formula; symmetry; system; method; remark; result
Hg₂Mg₂S₃Se; No. 156; -; PBEsol; -; lowest optical phonon frequency at Γ (imaginary shown as negative) 23.27 cm-1
HfNb₂CN₂; No. 164; -; MACE-MPA-0 (machine-learned potential); -; lowest optical phonon frequency at Γ (imaginary shown as negative) 76.70 cm-1
ordered Cs₀.₅Rb₀.₅H; No. 123; -; PET-OMAD-S (machine-learned potential); -; lowest optical phonon frequency at Γ (imaginary shown as negative) 36.60 cm-1
RuPt; No. 123; -1.6% equibiaxial strain in (001); r2SCAN; -; lowest optical phonon frequency at Γ (imaginary shown as negative) 155.6 cm-1
Ba2ZnN2; I4/mmm; -3% biaxial strain in the (100) plane, other dimensions held; PBEsol; -; lowest optical phonon frequency at Γ (imaginary shown as negative) 49.04 cm-1
PbAlS₂F; No. 123; [001], [100] shear strain component = +4.5%; PET-MAD-S 1.6 (machine-learned potential); -; lowest optical phonon frequency at Γ (imaginary shown as negative) -40.33 cm-1
ZrPtSi; No. 62; [001], [010] shear strain component = +1.8%; MACE-MPA-0 (machine-learned potential); -; lowest optical phonon frequency at Γ (imaginary shown as negative) 81.76 cm-1
MgCdS2; P3m1; -; LDA; -; lowest optical phonon frequency at Γ (imaginary shown as negative) 54.88 cm-1
ordered Sn₀.₅Ge₀.₅O₂; No. 65; +3% equibiaxial strain in (001); rigid-ion Morse (force field); -; lowest optical phonon frequency at Γ (imaginary shown as negative) 171.3 cm-1
ordered CuSe₀.₅Te₀.₅; No. 187; -0.8% strain applied along the [0001] axis; PET-OMAD-S (machine-learned potential); -; lowest optical phonon frequency at Γ (imaginary shown as negative) 93.47 cm-1
ThGa₂; No. 191; -; PBEsol; -; lowest optical phonon frequency at Γ (imaginary shown as negative) 39.32 cm-1
orthorhombic MgSiN2; Pna21; -; PBEsol; -; "lowest optical phonon frequency at Γ (imaginary shown as negative) 212.5 cm-1; mean clamped-ion dielectric constant 4.415; n∞ (orientational average) 2.101"
Al3As2Sb; Imm2; +2.4% uniaxial strain along [100]; PET-MAD-S 1.6+D3(BJ) (machine-learned potential); -; lowest optical phonon frequency at Γ (imaginary shown as negative) 78.71 cm-1
KNbH3; Pm-3m; +2% biaxial strain in the (111) plane; PBEsol; -; lowest optical phonon frequency at Γ (imaginary shown as negative) 170.2 cm-1
ordered Cd₀.₅Hg₀.₅Te; No. 156; pressure: 1 GPa; MACE-MPA-0+D3(BJ) (machine-learned potential); -; lowest optical phonon frequency at Γ (imaginary shown as negative) 20.36 cm-1
titanium(IV) oxide; No. 180; -; PBE; doubtful; lowest optical phonon frequency at Γ (imaginary shown as negative) 10.94 cm-1